SOGGA run on Hf6GaAs2 in P3 (remark: doubtful: it includes the strain energy of another functional's geometry) finished: energy of formation = -0.75 eV per atom
GGA-PBEsol run on TiNb2NiCu6 in P4mm finished: energy of formation = 0.00 eV per atom